DFT results

monoclinic MnRhS4 (P2_1/c); r2SCAN meta-GGA; interband absorption edge: 0.65 eV; solar absorptance α_s (opaque): 51 %; T_lum (film thickness 10 nm): 26 %; hyperbolic window width: 0.00 eV; average interband ε₂ between 800 and 2500 nm: 12